Formula & Symmetry & Theory & Mass per unit volume [g/cm3] & Energy above the convex hull of competing phases [meV per atom] & Atomisation energy per atom [eV per atom] & N(E_F) [per eV per atom] \\
\hline
copper vanadium oxide (CuV₈O₂₀) & P1̄, No. 2 & DFT (r2SCAN) & 3.65 & 20 & 5.77 & 0.29 \\